First-principles data

Calculations on perovskite NaTaO3 ((110) film at -2% biaxial strain, space group Pnma) with r2SCAN+rVV10 (remark: not checked against measurements) yield an effective CN of Ta atoms of 6, a largest deviation of Ta from its ideal lattice site of 0.00 Å and a largest deviation of O from its ideal lattice site of 0.49 Å.